Simulation summary

formula & symmetry & system & theory & remark & result \\
\hline
amorphous In-Zn-O with In:Zn = 1:1 & - & O atom (bonded to 2 In and 2 Zn at 1.97 to 2.24 Å), sample 3, generated by quenching, no defect introduced & HSE06 on r²SCAN geometries & such values missed their lab check; a learned potential made the glass & ¹⁷O NMR quadrupolar coupling parameter C_Q 2.31 MHz \\
SiH$_3$ adsorbate on a Ni/Si-terminated NiSi(010) slab (bulk axes b < a < c) & - & - & rev-vdW-DF2 & a pose with a barely broken bond is lower; some starts fell apart, so it may be short-lived & nearest-neighbor distance from adsorbate Si to surface Si 2.38 angstrom; nearest-neighbour Si_ads–Ni_surf distance 2.56 angstrom; nearest-neighbour H_ads–Ni_surf distance 1.63 angstrom; largest Si-H bond length inside the adsorbate 1.62 angstrom \\
Sc(C2H4)Cp2 adsorbed on Al/Sc-terminated Al3Sc(111) & - & - & r²SCAN+rVV10//rev-vdW-DF2 & the same calculation in rev-vdW-DF2 missed its lab check & formation energy relative to Sc(s), CH$_4$(g) and H$_2$(g) 11.13 eV \\
Mo3Si & Pm-3n & O migration by the interstitial mechanism, under 1 bar of O2, as if the solution stayed dilute and no compound formed & r²SCAN + harmonic transition-state theory & not checked against measurements & base-10 logarithm of the permeability in atoms per meter per second at 100 °C -2.1; base-10 logarithm of the permeability in atoms per meter per second at 400 °C 6.8; base-10 logarithm of the permeability in atoms per meter per second at 800 °C 11.0 \\
HfZrO$_4$ & Pc & H$_{\mathrm{i}}$–W$_{\mathrm{Hf}}$ complex, atomically ordered alloy, global-minimum geometry for each charge state q & DD-r²SCAN & not checked against measurements & defect relaxation volume in charge state +1 at E$_F$ = E$_{VBM}$ -0.8 Å3; relaxation volume (charge state +1, electron reservoir at the CBM) 1.4 Å3 \\
amorphous InGaZnO4 & - & Zn atom (bonded to 4 O; 3.13 Å from the defect) at an O vacancy (charge 0; the missing O was bonded to 3 In and 1 Zn; nearest metals In at 1.5 Å, In at 2.0 Å, In at 2.4 Å, Zn at 2.5 Å and Zn at 3.1 Å) & r2SCAN meta-GGA & not checked against measurements; a learned potential made the glass; with the core hole its sign may differ & initial-state Zn 1s core-level binding energy shift relative to the Zn average in the defect-free film 0.27 eV; initial-state Zn 1s core-level binding energy shift relative to the same atom in the defect-free structure 0.12 eV \\
amorphous In-Ga-Zn oxide (In:Ga:Zn = 10:1:1) & - & In atom (bonded to 5 O; to 6 O without the defect; 2.30 Å from the defect) at an O vacancy (charge 0; the missing O was bonded to 4 In; nearest metals In at 1.9 Å, In at 2.1 Å, In at 2.3 Å, In at 2.3 Å and In at 3.4 Å) & r2SCAN meta-GGA & not checked against measurements; a learned potential made the glass; with the core hole its sign may differ & initial-state In 1s core-level binding energy shift relative to the In average in the defect-free film 0.26 eV; initial-state In 1s core-level binding energy shift relative to the same atom in the defect-free structure 0.32 eV \\
Au & Fm$\bar{3}$m & under uniaxial tension along [100], all other stress components relaxed & r2SCAN meta-GGA & past the first instability in r2SCAN & strain perpendicular to both the pulling direction and [010] at 25% axial extension -6.6 %; strain perpendicular to both the pulling direction and [010] at 27.5% axial extension -6.9 %; strain perpendicular to both the pulling direction and [010] at 30% axial extension -7.1 %; strain perpendicular to both the pulling direction and [010] at 32.5% axial extension -7.3 %; strain perpendicular to both the pulling direction and [010] at 35% axial extension -7.5 %; strain perpendicular to both the pulling direction and [010] at 37.5% axial extension -7.7 % \\
pristine W(110) & - & reaction SiMe2(nBu)(NMe2) → C8H20NSi* + H* (by C-H scission; SiMe2(nBu)(NMe2) = butyl(dimethylamino)dimethylsilane), simulation cell cross-section 1.13 nm² & rev-vdW-DF2//r²SCAN+rVV10 & not checked against measurements & reaction energy to the adsorbed products relative to the separated reactants (annealed surface) -2.44 eV \\
free pair of neutral titanium and arsenic atoms & - & vs. E$_{cm}$, classical scattering on the repulsive part of V(r), lowest state found & scalar-relativistic CCSD(T) & not checked against measurements; less sure, as one determinant describes the pair poorly & σ$_{MT}$(E = 100 eV) 3.83 Å²; σ$_{MT}$(E = 300 eV) 2.31 Å²; σ$_{MT}$(E = 1000 eV) 1.15 Å²; σ$_{MT}$(E = 3000 eV) 0.577 Å² \\
t-ZrO$_2$ & - & point defect N$_{\mathrm{O}}$, at the chemical-potential limit giving the lowest formation energy, Δμ(N) = -1.03 eV, Δμ(O) = -4.07 eV (elemental references) & r²SCAN with HSE06 band edges & not checked against measurements & formation energy (charge +4, Fermi level at VBM) -6.16 eV; formation energy (charge +2, Fermi level at VBM) -2.54 eV; formation energy (charge +1, Fermi level at VBM) -0.28 eV; formation energy (charge 0, Fermi level at VBM) 2.73 eV; formation energy (charge -1, Fermi level at VBM) 4.36 eV; midgap formation energy 1.51 eV \\
bare α-Al2O3(0001) & - & surface O atom (bonded to H and 3 Al; 0.1 Å below the adsorbate-free surface's top heavy atom) beside reacted HBr (split into Br (on Al) and H (on O)), coverage 0.73 per nm² & r²SCAN on r²SCAN+rVV10 geometries & other products may be lower & net Bader charge of the oxygen atom in the ground state -1.52 e; O Bader charge (core-hole state, incl. hole charge) -0.97 e \\
polar orthorhombic (Pca21) ZrO2 with Ga on 12.5% of the cation sites and F on 6.25% of the anion sites & - & stress-free, one quasi-random Zr28Ga4O60F4 cell & DFT-LDA & not checked against measurements & cell length a 5.229 angstrom; cell length b 4.988 angstrom; lattice constant c 5.030 angstrom \\
AlN & P6$_3$mc & ordered alloy formed by replacing 1 out of every 6 Al atoms with B, wurtzite, charge-neutral Al$_5$BN$_6$ supercell, space group P31m, (10$\bar{1}$0)[$\bar{1}$2$\bar{1}$0] shear, other stress components relaxed & r2SCAN meta-GGA & - & separation of the boron–nitrogen neighbours most extended by the load when sheared to 17.5% strain 1.791 angstrom; separation of the boron–nitrogen neighbours most extended by the load when sheared to 19.2% strain 1.852 angstrom; separation of the boron–nitrogen neighbours most extended by the load when sheared to 20.1% strain 1.897 angstrom \\
the first intermediate in the aqueous cleavage of the Si-F bond of SiH2(SiH3)-F (a cluster model of silicon after a halogen's etch) by water & - & 3 further explicit waters, in pure water, associative path; at this point: adduct & ωB97M-V/SMD//B3LYP-D4 & - & Wiberg index of the scissile Si–F bond to the leaving group 0.50; partial charge on the central Si from IAO population analysis 0.90 e; charge of the departing F atom in the intrinsic atomic orbital basis -0.65 e; Si–O Wiberg index for the newly created bond 0.23 \\
gas-phase dissociative electron attachment e⁻ + Si(OMe) → Si⁻ + OCH3 & - & - & B2GP-PLYP-D3(BJ)//ωB97X-D3(BJ) & not checked against measurements & thermochemical onset at 0 K 3.29 eV \\
vapor-phase oxidative addition (OA) step CuCl + H$_2$ → CuH$_2$Cl & - & - & CCSD(T)//ωB97X-D3(BJ) & the same calculation in ωB97M-V missed its lab check on activation energies; a large T1 diagnostic; its basis overbinds saddles with such heavy atoms, so the barrier is probably too low & Δ‡H at 298 K (triplet PES, referenced to separated reactants) 328.9 kJ mol⁻¹ \\
splitting of a free TaI$_4$ molecule into neutral TaI$_3$ and I fragments & - & - & ωB97M-V//ωB97X-D3(BJ) & not checked against measurements; includes a large, rough spin-orbit shift; a ground state's spin is unsure & bond dissociation energy D_0 2.97 eV \\
the reaction Mo(CO)2(NO)* → Mo(CO)(NO)* + CO* on Mo(321) & - & - & harmonic transition-state theory on rev-vdW-DF2 & this method missed its lab check on barriers; the saddle has no imaginary mode on a rigid slab & log10(k$_1$/s⁻¹), forward step, T = 200 °C 7.1; log10(k$_1$/s⁻¹), forward step, T = 300 °C 8.2; log10(k$_1$/s⁻¹), forward step, T = 400 °C 8.9; log10 of the reverse reaction rate per site in s⁻¹ at unit coverages and 300 °C 7.2 \\
gas-phase dissociation CF2=CH → CF2 + CH & - & parent molecule: 2,2-difluorovinyl radical & PBE0-D3(BJ)//ωB97X-D3(BJ) & not checked against measurements & bond dissociation energy D_0 5.30 eV \\
4H-SiC & P6$_3$mc & point defect Na$_{\mathrm{Si}}$, lattice site of multiplicity 2 and Wyckoff letter a, bonded to 4 C, bond lengths averaging 1.88 Å & HSE06 hybrid DFT & - & PL FWHM (300 K, electron capture, initial charge 0) 0.40 eV \\
regular O atom near the a-Al$_2$O$_3$/a-InGa$_3$Zn$_2$O$_8$ interface & - & 5.2 Å into the amorphous Al2O3 from interface 1, total charge +1, reaction: O-H → H on another O, sought towards the channel's middle & HISS & one path at one site in one model; not checked against measurements & reverse reaction barrier 1.13 eV \\
free pair of neutral rhodium and lead atoms & - & state: lowest found, energy reference: free atoms & scalar-relativistic MP2 & not checked against measurements; lacks spin-orbit coupling, which matters here & interaction potential at an internuclear distance of 1.1 Å 198.3 eV; interaction potential at an internuclear distance of 1.2 Å 129.0 eV; interaction potential at an internuclear distance of 1.3 Å 83.74 eV; interaction potential at an internuclear distance of 1.4 Å 53.38 eV; interaction potential at an internuclear distance of 1.5 Å 32.86 eV; interaction potential at an internuclear distance of 1.6 Å 18.79 eV \\
Ni(CH3CH(CH2)CH3)Cl adsorbed on Al/Ni-terminated NiAl(110) & - & - & RPBE//rev-vdW-DF2 & the same calculation in rev-vdW-DF2 missed its lab check & formation energy (reference phases: Ni(s), CH$_4$(g), HCl(g), H$_2$(g)) 3.12 eV \\